With MVS, we obtain for YNa<sub>2</sub>KCl<sub>6</sub> (R3, no. 146) (under biaxial strain of +1.5% in the (0001) plane) a computed bandgap of 6.30 eV.
With PBEsol+DMFT, we obtain for Mn<sub>3</sub>Ti<sub>2</sub>Sc (P4/mmm, no. 123) a computed bandgap of 0.00 eV.
Calculations on Zn<sub>2</sub>Ir<sub>2</sub>TiHfMg<sub>2</sub> (P-4m2, no. 115) with HSE06 yield a computed bandgap of 0.00 eV.
With HLE16, we obtain for 4H-ZnS (ε = -3% along [1-100], all other strain components zero) a computed bandgap of 3.70 eV. In the lab, unstrained ZnS (4H, P63mc) shows a band gap of 3.85 eV.
Calculations on 1T-PdTe<sub>2</sub> (under +2.25% shear between [0001] and [1-100]) with PBEsol+DMFT yield a computed bandgap of 0.00 eV. Measurements on unstrained PdTe2 (C6, P-3m1) find a band gap of 0 eV (a metal, no gap).
Calculations on In<sub>2</sub>Sb<sub>2</sub>Se<sub>3</sub>Te<sub>3</sub> (P2/m, no. 10) with r2SCAN+D4 yield a computed bandgap of 0.00 eV.
Calculations on Zr<sub>3</sub>Sr<sub>4</sub>O<sub>10</sub> (I4/mmm, no. 139) with RS-DDH yield a computed bandgap of 5.64 eV.
Calculations on VNbLi<sub>2</sub>Te<sub>4</sub> (P-6m2, no. 187) with PBEsol+SOC yield a computed bandgap of 0.29 eV.
With HISS+SOC, we obtain for Pt<sub>2</sub>SnHfS<sub>8</sub> (P2/m, no. 10) (under biaxial strain of -2% in the (001) plane) a computed bandgap of 1.10 eV.
Calculations on CuOF (C2/m, no. 12) with HISS yield a computed bandgap of 0.00 eV.
Calculations on SO<sub>2</sub>Cl<sub>2</sub> (Fdd2, no. 43) with rev-vdW-DF2 yield a computed bandgap of 3.57 eV.
Calculations on Mg<sub>4</sub>Cd<sub>2</sub>Se<sub>3</sub>Te<sub>3</sub> (P3m1, no. 156) with HSE06 yield a computed bandgap of 1.58 eV.
With r²SCAN, we obtain for CSe<sub>2</sub> (Cmce, no. 64) (under 0.5 GPa pressure) a computed bandgap of 2.39 eV.
With r2SCAN+D4, we obtain for C<sub>14</sub>N<sub>2</sub>H<sub>6</sub>SeO (P1, no. 1) a computed bandgap of 1.92 eV.
With HSE06, we obtain for Mg<sub>4</sub>Au<sub>3</sub> (I4/mmm, no. 139) ((110) biaxial strain, ε<sub>∥</sub> = +3.6%, ε<sub>⊥</sub> = 0) a computed bandgap of 0.00 eV.
Calculations on pseudobrookite Ti<sub>2</sub>MgO<sub>5</sub> with LDA yield a computed bandgap of 2.82 eV. As measured, Ti2MgO5 (Cmcm) has a band gap of 3.4 eV (pseudobrookite).